Simulation summary

[r2SCAN+rVV10] (NO2)B2F7 (C2): calculated energy band gap = 4.46 eV
[r2SCAN+U] Ni3GeO6 (#148): shear modulus of elasticity = 107 GPa, Young's modulus (Y) = 275 GPa
[r2SCAN+rVV10] In4S5 (I4/m): B_0 = 68 GPa
[r2SCAN] NaBa3O2 (#59): D_calc = 3.15 g/cm3, E_hull (compound itself excluded from the hull) = 69 meV atom⁻¹, cohesive energy = 3.95 eV atom⁻¹, DOS(E_F) = 0.30 per eV per atom